Simulation summary

formula; case; method; remark; result
CH2CHC(O)CHCCHC adsorbed on the Ru (0001) facet; -; rev-vdW-DF2; -; "net Bader charge of the adsorbate -1.48 e; ΔWF on adsorption, 1.02 nm² per adsorbate -0.62 eV; ω_max of the adsorbate (harmonic) 3055 cm^-1"
SiH3 adsorbed on the Mo (321) facet; -; rev-vdW-DF2; -; "net Bader charge of the adsorbate -0.60 e; ΔWF on adsorption, 1.11 nm² per adsorbate 0.08 eV; ω_max of the adsorbate (harmonic) 2054 cm^-1"
SiF2 adsorbed on β-Si3N4(0001) with 6.0 NH2 and 6.0 NH per nm²; coverage 0.67 per nm², intact; r²SCAN+rVV10; at best metastable, as a reacted form is lower in r2SCAN+rVV10; "net Bader charge of the adsorbate -0.04 e; E_vac(after adsorption) − E_vac(before adsorption) 1.05 eV"
NiCl adsorbed on Al/Ni-terminated NiAl(110) precovered with 7.5 Al(CH3) per nm²; 0.94 nm² cell; rev-vdW-DF2; "the layer rearranges into a higher form than its reference, and a lower one may exist; an adsorbed state may be short-lived"; "net Bader charge of the adsorbate -1.45 e; work function shift upon adsorption 0.15 eV; ω_max of the adsorbate (harmonic) 241 cm^-1"